Simulation summary

## AgPS4 (P-1)
rev-vdW-DF2 results
binding energy of chains: 101 meV/Å
free chain's energy above the lowest solid: 171 meV/Å

## MnO(OH)·H2O (P1)
r²SCAN+U, by a search for non-collinear orders results
net moment with spins free to turn: 0.00 μB per formula unit

## LiFe(SO4)F (P1)
r²SCAN+U results
remark: the magnetic order is undecided
largest atomic moment: 3.42 μB
magnetisation: 0.13 T
lead of parallel spins over the best other order: -4 meV per magnetic atom

## Fe2MnO4 (P3m1)
r²SCAN+U+rVV10 results
shear modulus: 41 GPa
Young's modulus: 108 GPa

## ZrSeS2 (P21/m)
r²SCAN+rVV10 results
bulk modulus: 39 GPa

## spinel Rh2CoO4, start: r²SCAN
DFT (r²SCAN) results
band gap of the r2SCAN run from which G0W0 starts: 1.05 eV

## BeSiAs2O8 (P-4)
r²SCAN results
magnetic moment: 0.0 μB/atom

## Cr2TiN2 (C2/m), no spin
r²SCAN results
formation energy: -0.8 eV/atom

## ScCsGeI6 (F-43m)
r²SCAN+rVV10 results
density: 4.24 g/cm³
energy above competing phases: 141 meV/atom
cohesive energy: 3.00 eV/atom

## Be3B2O6 (R-3c)
r²SCAN results
shear modulus: 51 GPa
Young's modulus: 139 GPa

## CrNa4F6 (P4/mmm)
r²SCAN+U results
density: 2.33 g/cm³
energy above competing phases: 385 meV/atom

## Sn2Na2Se3 (C2/c)
HSE results
calculated band gap: 1.8 eV